{"compound": "a single Pd adatom on Ta(100)", "method": "r2SCAN+rVV10", "d_min(adatom–Ta) at the lowest-energy adsorption site [Å]": 2.72, "adsorption height at the most stable site, measured from the clean surface's topmost atom [Å]": 1.57, "Bader charge at the preferred adsorption site [e]": -0.98, "adatom local spin magnetic moment, magnitude, by Hirshfeld analysis at the energetically most favourable site [μB]": 0.00}